First-principles data

We ran DFT (PBEsol) on magnesium nickel oxide (Mg3NiO4) (space group I4/mmm, #139) and found that its cell volume per atom is 9.2 Å³/atom.
We ran r2SCAN+rVV10 on the Ta-Ir-Bi compound Ta3Ir3Bi2 (space group R3m, #160) and found that its cell volume per atom is 20.1 Å³/atom.
When Ga2GeO5 (space group C2/c) is calculated with DFT (r2SCAN), the cell volume per atom is 9.7 Å³/atom.
We ran r2SCAN+U on MgFeSiO4 (space group Pnma) and found that its modulus of elasticity in shear is 59 GPa and its Young's modulus of elasticity is 155 GPa.
When Li2BeGeO4 (space group C2221) is calculated with r2SCAN+rVV10, the net spin moment is 0.00 Bohr magnetons per atom.
When GaTiAsO6 (space group P21/c) is calculated with r2SCAN+rVV10, the mass density is 5.47 g/cm3, the energy relative to competing phases is 5 meV/atom and the E_coh is 5.38 eV per atom.
When calcium scandium gallium hydride (CaScGaH2) (space group I4mm, #107) is calculated with DFT (r2SCAN), the bulk modulus B is 64 GPa.
We ran DFT (r2SCAN) on molybdenum silicide (Mo7Si3) (space group P2/m, #10) (NM calculation) and found that its mass density is 8.63 g/cm3, its E_coh is 5.59 eV per atom and its density of states at the Fermi level is 0.536 per eV per atom.